First-principles data

Compound  Symmetry  Case  Theory  Remark  Theoretical VBM–CBM gap [eV]
calcium oxide (CaO2)  Immm, orthorhombic  -  LAK  -  2.6
RbAu2PSe4  I222, orthorhombic  -  r2SCAN+D3(BJ)-ATM  -  1.3
barium cadmium sulfide (BaCdS2)  Pnma, orthorhombic  (001) surface plane, slab thickness = 13.8 Å  hybrid DFT (HSE06)  -  3.0
Al3PAs2  P63mc  -  r2SCAN+D3(BJ)  -  2.0
Sn3S4Se2  R3, rhombohedral  two-dimensional (2D) nanosheet, layer count 3  HSE06+D3  -  1.7
gallium iodide (GaI2)  C2, monoclinic  -  DFT-LDA  -  2.2
Z phase (NbCrN)  -  (110) surface plane, slab thickness = 4.2 Å  hybrid DFT (HSE06)  -  0.0
MgSc2O  R3m  (11-20) surface, 9.6 Å film  DFT (PBEsol)  -  0.0
niobium molybdenum nitride (NbMoN2)  P63/mmc, hexagonal  (11-20) surface plane, slab thickness = 5.8 Å  DFT (PBEsol)  -  0.0
Ga2Al2NP3  Cm, monoclinic  -  hybrid DFT (HSE06)  -  1.1
TlCdSbCl6(11-20) slab  P312, trigonal  slab thickness = 10.2 Å  SCAN  -  3.5
intermetallic MgV2Rh3(101) slab  P4/mmm, tetragonal  slab thickness = 10.9 Å  HSE12  -  0.0
titanium cobalt silicide (Ti2Co3Si)  P63/mmc, hexagonal  (10-10) surface plane, slab thickness = 12.4 Å  hybrid DFT (HSE06)  -  0.0
intermetallic Sc2TaCo3  P4/mmm, tetragonal  -  hybrid DFT (HSE06)  doubtful: the cell isn't fully relaxed  0.0
Ba2HfS2Se2  I4/mmm, tetragonal  -  N12-SX  -  1.5
Pd8SbSe2(110) slab  C2/m, monoclinic  slab thickness = 7.7 Å  hybrid DFT (HSE06)  -  0.0